Simulation summary

LaYIn2O6 (lanthanum yttrium indium oxide) (Pmn21) | DFT (r2SCAN) | crystal density: 6.802 g/cm³ | mean distance to the closest neighbouring atom: 2.190 Å | a: 8.173 Å | length of lattice vector b: 5.891 Å | unit-cell edge length c: 5.612 Å | average distance from La to its 8 nearest neighbors: 2.623 Å
ordered In0.5Ga0.5S (I4/mcm) | DFT (r2SCAN) | crystal density: 4.397 g/cm³ | mean distance to the closest neighbouring atom: 2.487 Å | a: 7.853 Å | unit-cell edge length c: 6.091 Å | average nearest-neighbor distance at the 2-coordinate S site: 2.301 Å
K2VI3F (Immm) | hybrid DFT (HSE06) | crystal density: 3.855 g/cm³ | mean distance to the closest neighbouring atom: 2.854 Å | a: 4.220 Å | length of lattice vector b: 5.807 Å | unit-cell edge length c: 18.59 Å | mean distance between the I site and its first-shell neighbors: 2.918 Å
CdMg2Zn2STe4 (Cm) | hybrid DFT (HSE06) | crystal density: 4.633 g/cm³ | mean distance to the closest neighbouring atom: 2.588 Å | a: 22.71 Å | length of lattice vector b: 4.388 Å | unit-cell edge length c: 6.228 Å | conventional unit cell angle β: 105.5 degrees